Calculations on a C atom (bonded to H, O and C, and to Ti of the surface) of intact adsorbed benzaldehyde on O/TiN(111) (1 ML in bulk-continuation N sites, 1/3 of the O present as OH) (coverage 1.08 × 10¹⁴ cm⁻²) with PBEsol ΔSCF on r2SCAN+rVV10 geometries (remark: its lab check passed, but had no case like this; an idealized termination; a bond of the surface opens) yield a C 1s binding energy (referenced to the Fermi level, calibrated to one measured line) of 284.93 eV.
With HSE06, we obtain for an O vacancy holding one H (charge 0; as H on metal; the missing O was bonded to 2 In, 1 Ga and 1 Zn; nearest metals Zn at 1.6 Å, In at 2.1 Å, In at 2.7 Å, Ga at 3.2 Å and Zn at 3.5 Å) in InGaZnO₄ (amorphous, low density, 5.53 g/cm³) (remark: not checked against measurements; a learned potential made the glass) an energy relative to the average of the states with one more and one fewer electron (positive means this form is never stable) of 1.22 eV.
Calculations on the Nᵢ-F_O complex in monoclinic hafnium dioxide [P2₁/c, No. 14] (charge +1, spin 1/2, on the O site with 3 Hf at a mean 2.08 Å, about C1 symmetry, nucleus: Hf with 7 O at 2.04 to 2.31 Å and 1 N at 2.78 Å, 2.78 Å from the atom with the most spin) with DD-PBE0 on HSE06 geometries (remark: this charge is never the stable one; the isotropic part lacks core polarization) yield a Hf-177 isotropic HFCC of -3.04 MHz and a dipolar ¹⁷⁷Hf hyperfine coupling constant T (A∥ = a_iso + 2T) of 0.64 MHz.
Calculations on Al(CH₃)₂Br adspecies on the Al termination of Al₃Ta(110) with r2SCAN+rVV10//rev-vdW-DF2 (remark: the same calculation in rev-vdW-DF2 missed its lab check) yield an adsorption energy, with more negative values meaning stronger binding of -1.73 eV and an E_f (vs. Al(s), HBr(g), CH₄(g), H₂(g)) of -1.51 eV.